Computed values

C_O + F near the interface of amorphous HfO2 on amorphous In2O3, 6.4 Å into the amorphous In2O3 from interface 1 by TASK (remark: one site in one model; one charge is only metastable; includes a wider rearrangement of the stack; an unsure charge correction; its depth differs with its charge; the same calculation in HSE06 missed its lab check) => defect level (+5/+3) above EV of a-In2O3 3.53 eV